{"compound": "(001) γ-SnF2 surface", "space_group": "P41212", "system": "t_film = 10.2 Å", "method": "r2SCAN", "ionization energy [eV]": 5.69}
{"compound": "Si3CGe2", "space_group": "I-4m2", "method": "PBEsol", "remark": "doubtful", "density of states within about 0.2 eV of the Fermi level [states/eV per atom]": 0.089}
{"compound": "rutile-type VF2", "system": "neutral H in an interstitial position, supercell size: 24 atoms", "method": "LDA+U", "theoretical widest gap near the Fermi level [eV]": 1.014, "theoretical gap between filled and empty levels [eV]": 1.014}
{"compound": "Sc3InN4", "space_group": "C2/m", "method": "LDA", "remark": "doubtful: it includes the strain energy of another functional's geometry", "energy of formation [eV/atom]": -1.72}
{"compound": "(100) Pd2GeSi surface", "space_group": "Pmn21", "system": "t_film = 6.9 Å", "method": "PBE", "work function [eV]": 4.53}
{"compound": "Ga2AlP2As", "space_group": "Cm", "method": "PBEsol", "energy of formation [eV/atom]": -0.42}
{"compound": "Zr2TiSiO8", "space_group": "I-4m2", "method": "HSE03", "theoretical band gap [eV]": 4.93}
{"compound": "Mo3CoB3", "space_group": "Cmcm", "system": "Mn dopant on a Co site, substituted fraction x = 1/6", "method": "PET-OMat-S (machine-learned potential)", "substitution energy [eV]": 0.25}
{"compound": "(010) ThWB4 surface", "space_group": "Cmmm", "system": "t_film = 4.8 Å", "method": "PBEsol", "theoretical band gap [eV]": 0.00}
{"compound": "VSnS4", "space_group": "P2/m", "system": "sheet, 1 layer", "method": "LDA", "remark": "doubtful: it includes the strain energy of another functional's geometry", "energy of formation [eV/atom]": -0.67}
{"compound": "GaAlBAs3", "space_group": "P3m1", "system": "(11-20) surface, 9.6 Å film", "method": "HSE06@PBE", "ionization energy [eV]": 5.32}
{"compound": "SnBiSbTe4", "space_group": "R3m", "system": "sheet, 2 layers", "method": "r²SCAN+rVV10", "remark": "doubtful: it includes the strain energy of another functional's geometry", "cleavage energy [J/m2]": 0.28}
{"compound": "TaMoS3Se", "space_group": "P3m1", "system": "neutral S vacancy defect (site 2 of 3), supercell size: 24 atoms", "method": "r²SCAN+rVV10", "density of states within about 0.4 eV of the Fermi level [states/eV per atom]": 0.390}
{"compound": "SiGeO4", "space_group": "P63mc", "method": "PBE", "volume [Å³/atom]": 19.6}
{"compound": "ScAl5N6", "space_group": "R3", "system": "S substituting for N (site 4 of 4), 1 in 12", "method": "r2SCAN", "remark": "doubtful: the moment doesn't fit the electron count, so bands are partly filled on this k-mesh", "net spin moment of the cell [μB]": 0.846, "largest spin moment on one atom [μB]": 0.244}
{"compound": "Cs2FI", "space_group": "P4/mbm", "system": "(100) surface, 17.4 Å film", "method": "r2SCAN", "ionization energy [eV]": 3.43}